r2SCAN meta-GGA run on Ti₃Mg₄N₆ (No. 166) finished: E_f = -1.43 eV per atom
r2SCAN meta-GGA run on Co₆GeSi (No. 166) finished: E_f = -0.13 eV per atom
r2SCAN meta-GGA run on Ac2AsS (R-3m) finished: E_f = -2.08 eV per atom
r2SCAN meta-GGA run on PaLi₃Se₄ (No. 13) finished: E_f = -1.53 eV per atom
r2SCAN meta-GGA run on Ge₂CN₄ (No. 61) finished: E_f = 0.02 eV per atom
r2SCAN meta-GGA run on Ta3GaC2 (P63/mmc) finished: E_f = -0.63 eV per atom
r2SCAN meta-GGA run on Mn4AlB4 (Immm) finished: E_f = -0.40 eV per atom
r2SCAN meta-GGA run on Zr2TaGa (Fm-3m) finished: E_f = -0.12 eV per atom
r2SCAN meta-GGA run on VGd₄O₄Se₄ (No. 12) finished: E_f = -2.77 eV per atom
r2SCAN+rVV10 run on CaSnTe2 (P4/nmm) finished: E_f = -1.10 eV per atom
r2SCAN meta-GGA run on Ni₇Co₂ (No. 162) finished: E_f = 0.00 eV per atom
r2SCAN+rVV10 run on Pt₆Si (No. 123) finished: E_f = -0.31 eV per atom
r2SCAN meta-GGA run on Nb2SiP2 (Pmmn) finished: E_f = -0.86 eV per atom
r2SCAN meta-GGA run on HoBeGe (P63/mmc) finished: E_f = -0.75 eV per atom
r2SCAN+rVV10 run on Th₄Ge₃Bi (No. 47) finished: E_f = -0.87 eV per atom
revTPSS run on Au₂Ta (No. 139) finished: E_f = -0.09 eV per atom